First-principles data

gallium zinc oxide (amorphous, 1 Ga per 5 Zn), O atom (bonded to 4 Zn; 3.27 Å from the defect) at interstitial H (charge +1; as a hydroxyl; nearest metals Zn at 2.5 Å, Ga at 2.5 Å, Zn at 2.5 Å, Zn at 2.6 Å and Zn at 2.7 Å) by DFT-r2SCAN (remark: such values missed their lab check; a learned potential made the glass) -> electric quadrupole coupling constant C_Q of the O-17 nucleus 1.54 MHz, asymmetry parameter of the nuclear quadrupole interaction 0.19
WC-type tantalum nitride, Vac_Ta-mediated Sn_Ta diffusion, path: the lowest for long-range travel by DFT-PBEsol (remark: a rival form or path lies close; not checked against measurements) -> activation energy for migration under hydrostatic strain, volume change -1.5% 4.213 eV, activation energy for migration under hydrostatic strain, volume change +1.5% 4.041 eV, hopping barrier for (001) biaxial strain of -2% 4.359 eV, hopping barrier for (001) biaxial strain of +2% 3.837 eV, activation energy for migration in the most favorable orientation, uniaxially stressed along [100] to -1% strain 4.049 eV, activation energy for migration in the most favorable orientation, uniaxially stressed along [100] to +1% strain 4.008 eV
2H-phase WSe2 (P63/mmc) with 2.08% Br-for-Se substitution (dopant concentration 6.7×10²⁰ cm⁻³), bulk layered crystal, periodic array of neutral dopants, at the undoped r2SCAN+rVV10 lattice, no spin-orbit coupling by LAK on r2SCAN+rVV10 geometries (remark: not checked against measurements) -> Fermi level relative to the conduction band minimum in the rigid-band model of the undoped host with the same number of electrons 0.160 eV, rigid-band density of states at the Fermi level of the undoped host at the same electron concentration 6.8e+21 per eV per cm³
rutile (titanium dioxide), Ti-site Mo (Mo_Ti), charge +1, spin 1/2, about Cs symmetry, nucleus: O with 3 Ti at 1.95 Å, 5.44 Å from the atom with the most spin, mean of 2 alike by DD-PBE0 on HSE06 geometries (remark: its structure isn't quite that of the measured centre) -> a_iso(¹⁷O) -2.27 MHz, ¹⁷O dipolar hyperfine coupling T (A∥ = a_iso + 2T) -0.05 MHz, ¹⁷O C_Q 1.41 MHz, local spin population from Voronoi analysis 0.000 electrons